Calculated properties

rev-vdW-DF2 gives the band of the bend of CH bonded to two O (mixed with the O-C stretch of CH bonded to two O; the higher in wavenumber of 2 such; one mode per cell) at the reacting site after the step O-HfCl3* + HCOOH → O-HfCl2(O2CH)* + HCl (earlier: HfCl4 binds at O-H and loses Cl as HCl) on α-cristobalite SiO2(101) with 4.9 single silanols per nm² (1.6 nm² cell) (remark: such values missed their lab check in r2SCAN+rVV10; the product may have lower forms) a harmonic normal-mode frequency of 1266 cm-1.
CCSD(T)//ωB97X-D3(BJ) gives the gas-phase dissociative ionization e⁻ + RhCp(C2H4) → RhCp⁺ + C2H4 + 2 e⁻ (remark: not checked against measurements; some of this molecule's thresholds have a large triples correction) a thermodynamic threshold energy at 0 K of 8.46 eV.
LAK with a full core hole on r2SCAN geometries gives an O atom (neighbours Zn at 1.93 Å (which has 3 O), In at 2.11 Å (5 O), In at 2.14 Å (5 O); 3.42 Å from the defect) at an O vacancy (charge +2; the missing O was bonded to 2 Ga and 1 Zn; nearest metals Ga at 2.2 Å, Zn at 2.3 Å, Ga at 2.6 Å, Zn at 3.0 Å and Ga at 3.3 Å) in a-InGaZnO4 (low density, 5.24 g/cc) (1 eV broadening, energy scale calibrated to ZnO's measured peak) (remark: not checked against measurements; a learned potential made the glass; the structure isn't a minimum in HSE06; includes a lasting rearrangement of the glass) a σ_peak (O K-edge absorption, 1st of 4 peaks) of 0.84 Mb, a σ_peak (O K-edge, 2nd of 4 peaks) of 0.57 Mb, an O K-edge XANES intensity at the top of peak 3 of 4 (as a cross section) of 0.69 Mb and an O K-edge NEXAFS peak height (absolute cross section, 4th of 4 peaks) of 0.56 Mb.
RPBE//r2SCAN+rVV10 gives the reaction Ni(THF)* + THF(g) → Ni(THF)2* at the added Ni atom (originally bonded to 4 Cl) on NiCl2(10-14) with an extra NiCl2 formula unit (1.44 nm² cell) (remark: not checked against measurements) a reaction energy of the ligand's uptake of -0.30 eV.
ωB97M-V/SMD//B3LYP-D4 with no outer waters predicts that aqueous [Hf(C3H2O4)(OH)(H2O)5]⁺ (square antiprismatic, singlet, ligand bound by 2 carboxyl O; ligand, in any protonation state: malonate) has a min. Wiberg BO for Hf–O(carboxyl) of 0.49, a largest hafnium–carboxyl oxygen Wiberg bond order of 0.50, a Wiberg index W_Hf–OH of 0.81, a lowest Hf–O(H2O) WBI of 0.32 and a maximum Hf–OH₂ Wiberg bond index of 0.38.
PBEsol gives the band of the O-H stretch of weakly hydrogen-bonded OH bonded to two Hf (one mode per cell) at the reacting site after the step O-H* + O-HfCl3* → (O)2HfCl2* + HCl (earlier: HfCl4 binds at O-H and loses Cl as HCl) on amorphous HfO2 surface model (OH coverage = 6.7 nm⁻²) (1.2 nm² cell) (remark: not checked against measurements; one small patch, and a learned potential made the glass; the product may have lower forms) an IR intensity per cell with the field normal to the surface of 98 km/mol.
HSE06 gives carbon at the aluminum position adjacent to a vacant aluminum site (C_Al–Va_Al) in α-Al2O3 (space group R-3c) (charge +1, spin 3/2, about C1 symmetry, nucleus: O with 4 Al at 1.86 to 2.04 Å, 9.98 Å from the atom with the most spin) (remark: a state with opposed spins is lower; the ground state is unsure) a PAW-sphere p spin population of the atom of 0.120 electrons.
DLPNO-CCSD(T)/CBS//B3LYP-D4 plus ωB97M-V/SMD solvation gives Si–O bond cleavage in Si(OH)F2-OSiH3 (a cluster model of SiO2) by OH⁻ in aqueous solution (2 further explicit waters, etchant at 1 mol/L, associative path) (remark: this method missed its lab check) a free energy of the pre-reaction complex with respect to the isolated reactants at 25 °C of -47.7 kJ mol⁻¹, a ΔG_TS1 vs. isolated reactants (Si–O bond making plus 2 H transfers, T = 25 °C) of 11.3 kJ mol⁻¹, a G(adduct intermediate) − G(separated reactants) at 25 °C of -65.2 kJ mol⁻¹, a relative free energy of TS2 at 25 °C (Si-O cleavage, separated reactants taken as zero) of -11.3 kJ mol⁻¹ and a product-complex free energy at 25 °C, referenced to the free reactants of -53.8 kJ mol⁻¹.
r2SCAN gives InAs (F-43m) with 6.25% of the As atoms replaced by Sn (1.1×10²¹ cm⁻³) (periodic array of neutral dopants, at the undoped r2SCAN+rVV10 lattice, no spin-orbit coupling) (remark: not checked against measurements) a hole–dopant scattering potential (rms matrix element × cell volume) for states 0.73 Å⁻¹ apart and 0.26 eV from the band edge of 190 eV Å³.
binary-encounter-Bethe (BEB) theory on G0W0 levels//ωB97X-D3(BJ) gives gaseous TiCl(OH)3 (name: chlorotrihydroxotitanium) (remark: not checked against measurements) a total electron-impact ionization cross section at the peak of 13.1 Å² and an electron kinetic energy at the ionisation cross-section peak (E_peak) of 84 eV.
r2SCAN+rVV10//rev-vdW-DF2 predicts that the reaction HCl* → Cl* + H* on Si-terminated Mo3Si(110) precovered with 11.8 O per nm² (1.35 nm² cell) (remark: the same calculation in rev-vdW-DF2 missed its lab check on clean surfaces' barriers; the layer has a lower arrangement that the search missed; the surface itself rearranges) has an energy of the activated complex relative to the reactant in the gas phase of 0.21 eV.
PBEsol gives the band of the rock of NH2 bonded to Si (the higher in wavenumber of 2 such; 2 modes per cell) at the reacting site after the step N-H* + MoCl5 → N-MoCl4* + HCl on NH2/NH-terminated β-Si3N4(0001) (6.0 NH2 nm⁻², 6.0 NH nm⁻²) (1.5 nm² cell) (remark: such values missed their lab check in r2SCAN+rVV10; other bonds also changed, which the equation doesn't show; the product may have lower forms) a harmonic freq. (intensity-weighted avg.) of 887 cm-1.
transition-state theory on HSE06-D3(BJ)//r2SCAN+rVV10 predicts that the ligand transfer F* + TaCl5 → Cl* + TaFCl4, which hands Cl to a top Zn atom (originally bonded to 4 F and 1 O) on fluorinated wurtzite ZnO(10-10), with 11.9 F per nm² (1.34 nm² cell) (remark: r2SCAN+rVV10 missed its lab check on barriers; a higher saddle may lie on the way; a lower path may exist; the products lie above the transition state; the surface is metastable, as it has a lower form) has a log10 k (k in s⁻¹) at 150 °C, starting from the adsorbed state of 10.1, a log10 k (k in s⁻¹) at 250 °C, starting from the adsorbed state of 10.6 and a log10 k (k in s⁻¹) at 350 °C, starting from the adsorbed state of 10.9.
a collision-limit estimate on ωB97M(2)//PBE0-D3(BJ) gives the gas-phase reaction Hf(NHtBu)(OMe)3 → Hf(OMe)3 + NHtBu (remark: not checked against measurements) a common logarithm of an upper bound on the high-pressure-limit rate constant in s⁻¹ at 200 °C of -25.0, a common logarithm of an upper bound on the high-pressure-limit rate constant in s⁻¹ at 300 °C of -17.0 and a common logarithm of an upper bound on the high-pressure-limit rate constant in s⁻¹ at 400 °C of -11.4.
r2SCAN gives Pt at the fcc Cu Σ5 (210)[001] symmetric tilt GB (substituting on the most open Cu site, one solute atom per 0.86 nm²) (remark: this method missed its lab check) an E_seg relative to a substitutional site in bulk Cu (negative if bound) of -0.35 eV.
HSE06 gives lithium at the gallium position adjacent to zirconium at the gallium position (Li_Ga–Zr_Ga) in beta-Ga2O3 (in its lowest form at each charge) (remark: its two charges lie on unlike sites or axes; not checked against measurements) a (+/0) thermodynamic transition level above the valence band edge of 0.80 eV, a shift per unit pressure of the (+1/0) defect level measured from the valence band edge, ET − EV of -12 meV/GPa and a d(EC − ET)/dp, +1/0 level of 58 meV/GPa.
HSE06 predicts that carbon interstitial near the interface of nitrided SiO2 on polar 4H-SiC surfaces (1.2 Å into the amorphous SiO2 from interface 1, the Si face, (0001), of 4H-SiC against nitrided SiO2, bonded to 1 C + 1 H at charge +2, bonded to 1 C + 1 H + 2 Si at charge -2) (remark: one site in one model; the defect moves or rebonds away from this site; this method missed its lab check) has a C-13 isotropic hyperfine constant (A_iso) on the maximum-spin atom, charge state -1 of 65.5 MHz.
r2SCAN+rVV10 gives strontium- and germanium-codoped wurtzite GaN, with 4.17% and 4.17% of cation sites occupied, respectively (stress-free, one quasi-random Ga44Sr2Ge2N48 cell, uniform polarization reversal through the layered hexagonal structure) (remark: not checked against measurements) a ferroelectric switching barrier of 479.8 meV per formula unit, an energy difference between the reversed and initial states at fixed dopant positions of 2.5 meV per formula unit and a Ps along c (ΔP/2) of 131.7 μC/cm².
r2SCAN predicts that an O atom (bonded to 2 In and 2 Ga; to 1 In and 2 Ga without the defect; 3.68 Å from the defect) at an O vacancy (charge +2; the missing O was bonded to 2 Ga and 1 Zn; nearest metals Ga at 2.0 Å, Zn at 2.1 Å, Zn at 2.7 Å, Ga at 3.2 Å and Ga at 3.2 Å) in amorphous 2:3:1 indium-gallium-zinc oxide (remark: not checked against measurements; a learned potential made the glass; includes a lasting rearrangement of the glass; without the cell's charged background, about 0.2 eV higher per unit of positive charge; with the core hole its sign may differ) has an O 1s binding energy shift without final-state effects, relative to the O average in the defect-free film of 0.53 eV and an initial-state O 1s core-level binding energy shift relative to the same atom in the defect-free structure of 0.47 eV.
r2SCAN molecular dynamics gives the recoil ejection of Mo from the surface of F-doped ML MoS2, 2.9 nm⁻² of F on S sites (kick along the outward normal to the Mo atom, which has 3 Mo-S and 3 Mo-F bonds to the surface and lies 1.51 Å below the highest atom, 1.40 nm² cell at 0 K) (remark: not checked against measurements) an estimated outward kinetic energy of the ejected MoF2 after a recoil of 9.517 eV of 0.16 eV, an estimated outward kinetic energy of the ejected MoF3 after a recoil of 10.84 eV of 0.97 eV, an estimated outward kinetic energy of the ejected MoF3 after a recoil of 11.83 eV of 1.55 eV and an estimated outward kinetic energy of the ejected MoF2 after a recoil of 13.13 eV of 2.06 eV.
r2SCAN+rVV10 gives 4H-SiC(000-1) (top C atoms each bonded to one H) after replacing 12.2 H/nm² with F (0.98 nm² cell) (remark: a rebuilt layer, which a real surface needn't reach; from a provisional projection; on the hexagonally stacked one of this polytype's two terraces) a baseline mean ICOHP per surviving Si–C back bond, prior to modification, surface Si that goes on to bond 1 added F of -7.27 eV and a bond-averaged ICOHP for intact back bonds from surface Si with 1 added F to neighboring C, after modification of -7.25 eV.
DLPNO-CCSD(T)/CBS//B3LYP-D4 plus ωB97M-V/SMD solvation gives the reaction SiF3-SiH2F + H2O (Si-Si cleavage, aqueous, Si cluster model) (3 further explicit waters, in pure water, associative path) (remark: this method missed its lab check) a free energy of the pre-reaction complex with respect to the isolated reactants at 25 °C of 8.8 kJ mol⁻¹, a ΔG at 25 °C from the separated reactants to the first transition state (Si–O bond formation with hydrogen transfer) of 51.1 kJ mol⁻¹, a G(adduct intermediate) − G(separated reactants) at 25 °C of 15.5 kJ mol⁻¹, a Gibbs free energy of TS2 (Si–Si cleavage with 3 H transfers) relative to the separated reactants at 25 °C of 96.8 kJ mol⁻¹ and a product-complex free energy at 25 °C, referenced to the free reactants of -104.2 kJ mol⁻¹.
r2SCAN+rVV10 gives the reaction F* + H* → HF(g) (recombinative desorption) at two neighbouring top atoms (Ge-F and Ge-H) on otherwise H-passivated Ge(111) surface (1.25 nm² cell) a TS distance between the F and H atoms that become bonded of 1.19 angstrom, a transition-state interatomic distance of the Ge–H bond broken in the reaction of 1.88 angstrom, a transition-state interatomic distance of the Ge–F bond broken in the reaction of 2.06 angstrom and a lower bound on ν‡ (imaginary mode, absolute value) of 964 cm-1.
r2SCAN predicts that a single He atom inserted into amorphous MoN (mean over cells) (remark: not checked against measurements; an unconverged hop may be higher; the chain of hops may not join up in DFT; a lower path may have been missed; a learned potential made the glass) has a zero-point correction to the activation energy of permeation (from He gas) of 0.11 eV and a quantum zero-point correction to the diffusion activation energy of 0.02 eV.
rev-vdW-DF2 predicts that an adlayer of CO on the Al termination of Ni2Al3(10-11) (1.21 nm² cell) (remark: the surface itself rearranges; a forced packing, past saturation) has a work function Φ at 14.1 nm⁻² of 5.13 eV and a Δq_Bader per adsorbate (mean, negative for electron gain) at 14.1 nm⁻² of -0.91 e.
r2SCAN predicts that an O atom (bonded to 1 Ga and 2 Zn; 2.99 Å from the defect) at interstitial H (charge -1; as a hydroxyl; nearest metals Ga at 2.3 Å, Zn at 2.6 Å, Zn at 2.7 Å, Ga at 2.7 Å and Ga at 3.4 Å) in amorphous Ga-Zn oxide (Ga:Zn = 1:5) (remark: not checked against measurements; a learned potential made the glass; metals trap two of the electrons, and in HSE06 such forms are almost never as stable as charge +1; without the cell's charged background, about 0.2 eV higher per unit of positive charge; with the core hole its sign may differ) has an O 1s binding energy shift without final-state effects, relative to the O average in the defect-free film of -0.40 eV and an initial-state O 1s core-level binding energy shift relative to the same atom in the defect-free structure of -0.12 eV.
HSE06 gives monoclinic (P21/c) HfO2 with Y on 3.12% of the cation sites and V on 3.12% of the cation sites (stress-free, one quasi-random Hf30YVO64 cell) (remark: not checked against measurements) a theoretical energy band gap (counting any defect levels) of 3.27 eV.
HSE06 on r2SCAN geometries gives a Zn atom (bonded to 5 O at 2.01 to 2.25 Å) in amorphous gallium zinc oxide with an atomic Ga:Zn ratio of 1:1 (defect-free, quenched sample 7) (remark: such values missed their lab check; a learned potential made the glass) a C_Q(⁶⁷Zn) of 14.9 MHz.
PBEsol predicts that lattice diffusion of In in Ru (remark: the same calculation in r2SCAN missed its lab check) has a sum of migration energy and any defect formation energy of 5.04 eV.
HSE06 (relaxed in HSE06) + transition-state theory with r2SCAN prefactors predicts that interstitial H in amorphous In-Ti oxide (In:Ti = 5:1) (remark: a learned potential made the glass; the activation energy is too high, to judge by measurements on In-Ga-Zn oxides) has a standard deviation over samples of Ea for defect diffusion, charge state +1, T from 100 to 400 °C of 0.18 eV.
harmonic transition-state theory on RPBE//rev-vdW-DF2 predicts that the reaction Ni(CH2CHCH2)(Cp)* → Ni(CH2CHCH)(Cp)* + H* on Ni/Si-terminated NiSi(111) precovered with 5.2 Cl per nm² (1.16 nm² cell) (remark: the layer rearranges into a higher form than its reference, and a lower one may exist; the search may have missed a lower arrangement of the layer; the barrier may be too low, as DFT didn't follow the whole path; may be too fast, as any rise to the separated fragments isn't counted; the reactant is unbound in this method, so this means little) has a lg(k_fwd/s⁻¹) at 200 °C of -2.4, a lg(k_fwd/s⁻¹) at 300 °C of 0.0 and a lg(k_fwd/s⁻¹) at 400 °C of 1.7.
r2SCAN on r2SCAN+rVV10 geometries gives the reaction In-O + H2 → In-H + H-O of one molecule with one In-O bond in non-crystalline In2O3 (at one 2.13 Å bond picked for a low transition state, with the attacked In bonded to 5 O, and the leaving O to 4 In at angles of 102°, 112° and 141° to the bond) (remark: the same calculation in r2SCAN+rVV10 missed its lab check on reaction energies; a learned potential made the glass; other bonds change too; the search is unsure in glasses with a metal; reducing the cations instead may be far more favourable; includes a lasting rearrangement of the glass) a net reaction energy E_rxn (reference: molecule in vacuum and empty glass matrix, negative values favorable) of 0.51 eV.